DFT results

Calculations on the Bi_Se defect in Ge4Se3S (space group P-1, triclinic) (ordered compound, not a random alloy, Wyckoff site 2i, 3 × Ge at d_avg = 2.57 Å) with DD-RSH-CAM (remark: spin-orbit coupling matters here, and is left out; may be too deep; a charge may not be stable; a less sure level; this method missed its lab check) yield a donor level (+/0) above Ev of 0.30 eV and a donor level (+/0) below Ec of 1.11 eV.
Calculations on Al_Zr-Y_Hf in HfZrO4 (space group Pc, monoclinic) (polar orthorhombic phase, Hf and Zr in alternate (001) planes, charge -1, spin 1/2, about C1 symmetry, nucleus: Y with 7 O at 2.14 to 2.43 Å, part of the defect, 2.43 Å from the atom with the most spin) with HSE06 hybrid DFT (remark: this charge is never the stable one; the isotropic part lacks core polarization) yield an isotropic hyperfine constant a of yttrium-89 of 1.15 MHz and an anisotropic ⁸⁹Y hyperfine parameter b (A∥ = a + 2b) of -0.50 MHz.